Simulation summary

formula; space group; theory; enthalpy of mixing ΔH_mix from the I-4m2 end members Y2VAsO8 and Sc2VAsO8 [meV per atom]
YScVAsO8; I-4m2; mBEEF; 24.04